orthorhombic Ga$_{2}$Ta$_{4}$N in Pbam, (100) facet, 10.8 Å thick film by rev-vdW-DF2 -> work function Φ 4.57 eV
monoclinic W$_{2}$NbS$_{4}$Te$_{2}$ in Cm, nanosheet, 2-layer stack by DFT-HSE06 -> work function Φ 5.58 eV
orthorhombic ScGe$_{2}$ in Cmcm, (100) facet, 3.9 Å thick film by BEEF-vdW -> work function Φ 4.30 eV
Pd2Au2Ag3 in C2/m, (110) surface, 7.3 Å film by DFT-HSE06 -> work function Φ 4.76 eV
Cu$_{3}$Ni, thin film exposing the (001) face, thickness ≈ 13 Å, indexed as {10-10} in the underlying hexagonal cell by DFT-r2SCAN -> work function Φ 4.80 eV
monoclinic Zr$_{5}$NO$_{2}$ in C2/c, (110) facet, 9.8 Å thick film by r2SCAN+rVV10 -> work function Φ 3.21 eV
monoclinic Sr$_{2}$O$_{5}$I in C2, (001) facet, 11.3 Å thick film by DFT-PBEsol -> work function Φ 3.72 eV
rhombohedral Al$_{3}$Pd$_{4}$Ti in R$\bar{3}$m, (11$\bar{2}$0) facet, 4.3 Å thick film by HSE12 -> work function Φ 4.65 eV
hexagonal TiZr$_{2}$N in P6$_{3}$/mmc, (11$\bar{2}$0) facet, 7.9 Å thick film by HISS -> work function Φ 3.03 eV
CaGa2Al2 in P4/nmm, (100) surface, 6.4 Å film by DFT-HSE06 -> work function Φ 4.06 eV
Co$_{2}$Ir$_{2}$Ru, thin film exposing the (0001) face, ~10 Å thick, indexed on the ordered crystal's axes, outermost Ir replaced by Rh by PBEsol+SOC -> work function Φ 5.23 eV
YZn2Ge2 in Cmcm, (001) surface, 4.0 Å film by DFT-HSE06 (remark: doubtful) -> work function Φ 4.36 eV
Ni2Se3 in R-3c, (0001) surface, 5.2 Å film by DFT-r2SCAN -> work function Φ 5.58 eV
hexagonal PtRu in P$\bar{6}$m2, (11$\bar{2}$0) facet, 8.2 Å thick film by DFT-r2SCAN -> work function Φ 5.01 eV
tetragonal Al$_{3}$Rh$_{2}$Ir in P4/mmm, (110) facet, 8.4 Å thick film by DFT-PBEsol -> work function Φ 5.01 eV
U2Co3Si in P63/mmc, (10-10) surface, 4.4 Å film by DFT-PBEsol (remark: doubtful) -> work function Φ 3.53 eV